First-principles data

According to r2SCAN + T-matrix and Boltzmann transport, Zn on C's site in 4H-SiC (P63mc) (4H polytype, hexagonal (h) C site, neutral, 2 unpaired electrons, 1e20 defects/cm³, averaged over directions) (remark: this method missed its lab check; leaves out scattering by the defect's spin or reorientation; may not be converged in the phonon mesh) has a lattice thermal conductivity κL at 300 K for a boundary mean free path of 20 nm of 21.5 W/m-K, a lattice thermal conductivity κL at 300 K for a boundary mean free path of 100 nm of 39.6 W/m-K and a lattice thermal conductivity κL at 300 K for a boundary mean free path of 1000 nm of 59.9 W/m-K.